{"compound": "HfZrSe3Te", "space_group": "Pm", "system": "sheet, 1 layer", "method": "PBE", "remark": "doubtful: it includes the strain energy of another functional's geometry", "formation energy [eV per atom]": -1.22}
{"compound": "In5AlAs6", "space_group": "P1", "system": "neutral Al-on-As antisite (site 1 of 6), 36-atom cell, from the pure elements", "method": "PBEsol", "formation energy [eV]": 2.65}
{"compound": "PtZnO2", "space_group": "#129", "method": "LDA", "remark": "doubtful", "electron effective mass [electron masses]": 0.19}
{"compound": "PdSe2", "space_group": "#205", "system": "S substitutional on Se, 1 in 16", "method": "r2SCAN+rVV10", "density of states within about 0.4 eV of the Fermi level [states/eV per atom]": 0.556}
{"compound": "HfZrO4 (100)", "space_group": "#59", "system": "3.6 Å film", "method": "PBE", "surface energy [J/m²]": 0.81}
{"compound": "OsCoSb4 (110)", "space_group": "#10", "system": "8.5 Å film", "method": "PBEsol", "density of states within about 0.2 eV of the Fermi level [states/eV per atom]": 0.663}
{"compound": "MnP-type PtGe", "space_group": "#62", "method": "r²SCAN", "density of states within about 0.2 eV of the Fermi level [states/eV per atom]": 0.222}
{"compound": "Y3ScAl2N6", "space_group": "#5", "method": "PET-OMat-S (machine-learned potential)", "volume [Å³ per atom]": 12.3}
{"compound": "YSc4InN6", "space_group": "#5", "system": "neutral In on the Sc site (site 1 of 4), 36-atom cell, from the pure elements", "method": "SevenNet-l3i5+D3(BJ) (machine-learned potential)", "formation energy [eV]": 4.45}
{"compound": "WSiC2 (11-20)", "space_group": "#156", "system": "4.6 Å film", "method": "r2SCAN+rVV10", "electron affinity [eV]": 4.60}
{"compound": "KLiTiN2", "space_group": "#115", "method": "GW (G0W0@PBEsol)", "calculated band gap [eV]": 3.00}
{"compound": "CdZnAl4O8", "space_group": "#216", "system": "neutral Al vacancy defect, 28-atom cell, from the pure elements", "method": "revTPSS", "remark": "doubtful: it includes the strain energy of another functional's geometry", "formation energy [eV]": 11.36}
{"compound": "NbW2S5Se", "space_group": "#8", "system": "2D sheet, 1 layer", "method": "rev-vdW-DF2", "remark": "doubtful", "work function [eV]": 5.93}
{"compound": "Ga2TeSe", "space_group": "#156", "system": "2D sheet, 1 layer", "method": "PBE+D3(BJ)", "cleavage energy [J/m²]": 0.31}
{"compound": "MgBi2TiS6", "space_group": "#146", "system": "Cd substitutional on Bi (site 2 of 2), 1 in 6", "method": "LDA", "remark": "doubtful", "net spin moment of the cell [μB]": 0.000, "largest spin moment on one atom [μB]": 0.000}
{"compound": "Pb3SnI8", "space_group": "#10", "method": "PBE0@PBE", "remark": "doubtful: the step to a band edge, which was taken from another method's bands, may not hold here", "calculated smallest direct gap [eV]": 3.330}